First-principles data

Calculations on diffusion of Mg along the Σ11 (113)[1-10] symmetric tilt GB in fcc Rh with DFT (PBEsol) (remark: the same calculation in r2SCAN missed its lab check) yield an Em(Mg_Rh–V_Rh) along [1-10] of 1.43 eV and an Em(Mg_Rh–V_Rh) along [33-2] of 2.30 eV.